Computed values

| Compound | Case | Functional | Remark | Result |
|---|---|---|---|---|
| hydroxylated monoclinic HfO2(-111), with 2.3 terminal OH and 2.3 bridging OH per nm² | C atom (in C4H13N2OZr; bonded to 3 H and N; one of 4 alike) of the adsorbed product of the step O-Zr(NMe2)3* + H2O → O-Zr(NMe2)2(OH)* + HNMe2 (earlier: Zr(NMe2)4 binds at O-H and loses NMe2 as HNMe2), coverage 0.76 per nm² | r²SCAN on r²SCAN+rVV10 geometries | the product may have lower forms | net Bader charge of the carbon atom in the ground state 0.19 e; QTAIM charge of C in the presence of the core hole, including the hole's charge -0.84 e; extra electrons in the adsorbate's Bader volumes with the core hole relative to the ground state (overestimate of charge transfer) 0.20; peak-to-peak variation of the initial-state carbon 1s shift among like atoms 0.19 eV |
| non-crystalline In-Ga oxide of metal composition In:Ga = 1:2 | Ga atom (bonded to 5 O; 3.07 Å from the defect) at interstitial H (charge -1; as H on metal; nearest metals Ga at 1.6 Å, Ga at 2.2 Å, Ga at 2.6 Å, In at 2.8 Å and Ga at 3.1 Å) | r2SCAN meta-GGA | such values missed their lab check; a learned potential made the glass; usually not the lowest form at this charge | gallium-71 quadrupolar coupling C_Q -14.9 MHz; asymmetry parameter of the nuclear quadrupole interaction 0.61 |